DFT results

formula; symmetry; theory; extinction ratio of the wire-grid polariser at a wavelength of 365 nm [dB]; optical transmission through the wire-grid polarizer (WGP) at 365 nm [%]
Ge3TeSe2; P-3m1; Meep, on r2SCAN+rVV10; 45.8; 61
GaAlSb2; I-42d; Meep, on r2SCAN with the gap of HSE06; 32.7; 60
Sc3Os3BeGe2; P-62m; Meep, on r2SCAN; 48.0; 60
MnPt3O4; Pm-3n; Meep, on r2SCAN+U; 18.7; 69